DFT results

When GeC [P3m1] (ε_biax = -4.5% in the (0001) plane) is calculated with MACE-MPA-0 (machine-learned potential), the energy relative to the unstrained cell is 67.49 meV/atom and the mean in-plane stress, positive in tension is -20.39 GPa. We ran PET-OMat-S (machine-learned potential) on Ge3Si [P3m1] (-0.75% biaxial strain in the (0001) plane) and found that its energy relative to the unstrained cell is 1.313 meV/atom and its mean in-plane stress, positive in tension is -1.245 GPa.